Calculated properties

## MgNi₃Si₂ (space group P6₃/mmc)
r2SCAN, Reuss's bound at 300 K results
Reuss bulk modulus at 300 K by r2SCAN: 112.3 GPa

## karrooite (MgTi₂O₅) (space group Cmcm)
r2SCAN, Reuss's bound at 300 K results
Reuss bulk modulus at 300 K by r2SCAN: 169.0 GPa
measured: bulk modulus = 158 GPa (karrooite, pseudobrookite type, disordered cations, isothermal, K' fixed at 4, high-pressure X-ray diffraction)

## CaMgSi (space group P4/nmm)
r2SCAN, Reuss's bound at 300 K results
Reuss bulk modulus at 300 K by r2SCAN: 49.1 GPa

## K2Pb(OH)6 (space group R-3)
r2SCAN+rVV10, Reuss's bound at 300 K results
Reuss bulk modulus at 300 K by r2SCAN: 35.8 GPa